Calculated properties

Formula, Space group, Case, Method, Remark, Result
Mo, -, -, WC, -, DOS near EF (about ±0.4 eV) 0.674 states/eV per atom
Bi2CuAgLi4, #160, "neutral Ag_{Cu} center, 32-atom cell", vdW-DF2, doubtful, DOS near EF (about ±0.4 eV) 0.091 states/eV per atom
CuSb2AlTe5, #156, "neutral V_{Sb} center (site 1 of 2), 36-atom cell", DFT (LDA), "doubtful: the average over energy may be far from the value at the Fermi level itself, and can even change the other way", DOS near EF (about ±0.4 eV) 0.376 states/eV per atom
TaSiC2, P63mc, "neutral F interstitial, 32-atom cell", DFT-PBE, -, DOS near EF (about ±0.4 eV) 0.323 states/eV per atom
ordered Sn1.5Si3.5C, #8, -, DFT-r2SCAN, -, DOS near EF (about ±0.4 eV) 0.226 states/eV per atom
ordered Ta0.6Nb0.4C, #139, -, DFT-PBE, doubtful, DOS near EF (about ±0.4 eV) 0.338 states/eV per atom
Fe2KAs2, #139, -, DFT-r2SCAN, -, DOS near EF (about ±0.4 eV) 0.635 states/eV per atom; electron spin polarization in an energy window around EF -45.95 %; largest atomic spin magnetic moment 1.241 μ_B
AuInSn2, P4mm, -, DFT-PBEsol, -, DOS near EF (about ±0.4 eV) 0.455 states/eV per atom
AuLaSb2, #129, "Y_{La} center, 25% Y", RPBE, -, DOS near EF (about ±0.4 eV) 0.284 states/eV per atom
NiFeMn, #156, -, DFT (LDA), -, DOS near EF (about ±0.4 eV) 1.387 states/eV per atom
GeSb2Te4, #12, -, DFT-PBE, -, DOS near EF (about ±0.4 eV) 0.418 states/eV per atom
Au3W, #225, -, WC, doubtful, DOS near EF (about ±0.4 eV) 0.872 states/eV per atom
MoWGe2Si2, #99, "Mn_{W} center, 1 in 4", DFT-PBE, -, DOS near EF (about ±0.4 eV) 0.225 states/eV per atom; electron spin polarization in an energy window around EF 8.74 %; net μ_spin per cell 0.816 μ_B; largest atomic spin magnetic moment 0.973 μ_B
AlCu6Ti, #25, -, DFT-r2SCAN, -, DOS near EF (about ±0.4 eV) 0.429 states/eV per atom
WP, #187, "neutral C_{i} center, 36-atom cell", DFT-PBE, -, DOS near EF (about ±0.4 eV) 0.403 states/eV per atom
Cd11Ba, #141, "Hg_{Cd} center (site 2 of 3), 1 in 22", vdW-DF-cx, "doubtful: the average over energy may be far from the value at the Fermi level itself, and can even change the other way", DOS near EF (about ±0.4 eV) 0.288 states/eV per atom
TaHfC2, #123, "N_{C} center (next to 2 Hf and 4 Ta), 12.5% N", rev-vdW-DF2, -, DOS near EF (about ±0.4 eV) 0.254 states/eV per atom
ordered W0.6Mo0.4Si2, #12, "Al_{Si} center (site 3 of 5), 10% Al", SCAN, -, DOS near EF (about ±0.4 eV) 0.196 states/eV per atom
ZnHgMg2O4, #123, -, DFT-PBEsol, -, DOS near EF (about ±0.4 eV) 0.085 states/eV per atom
W2NbTaC4, #156, "neutral Nb_{Ta} center, 32-atom cell", AM05, -, DOS near EF (about ±0.4 eV) 0.355 states/eV per atom
MgLi11, #187, "Cd_{Li} center (site 4 of 6), 1 in 44", DFT-PBEsol, -, DOS near EF (about ±0.4 eV) 0.439 states/eV per atom
Nb2CN, Pm, -, LAK, -, DOS near EF (about ±0.4 eV) 0.400 states/eV per atom
Al4Cu3Ni, #123, "In_{Al} center (14-fold site), 25% In", DFT-PBEsol, -, DOS near EF (about ±0.4 eV) 0.237 states/eV per atom
RhCuAl2, P4/mmm, -, DFT-PBE, -, DOS near EF (about ±0.4 eV) 0.335 states/eV per atom; Hill-averaged shear modulus GH 63.04 GPa; Young's modulus E in the Hill approximation 165.8 GPa; C11 202.7 GPa; C12 120.6 GPa; C13 129.8 GPa